MACE-MPA-0 (machine-learned potential) predicts that Ti4Ni4GeSi3 in Pm (at 16 GPa) has an atomic volume of 12.4 Å³ per atom. r2SCAN meta-GGA gives ZnS in P6$_3$mc (+1.6% biaxial strain in (0001), no Poisson relaxation) a directional harmonic mean hole mass ⟨1/m$_h$*⟩⁻¹ of 0.446 m_e, a strain-induced change in total energy of 5.535 meV atom⁻¹ and a mean in-plane stress σ$_∥$ (positive = tensile) of 2.938 GPa. Experiment gives unstrained ZnS (phase not stated) a hole mass of 0.58 m_e. PBE+D3 gives Al$_2$AsSb in R3m (ε$_{biax}$ = -1.5% in the (0001) plane) a wavenumber of the lowest-lying optical phonon at the Brillouin zone centre (negative if imaginary) of 59.06 1/cm. DFT (PBE) predicts that Mg2BVO6 in R3 (-4.5% uniaxial strain along [11-20]) has a CBM effective mass of 3.25 m_e.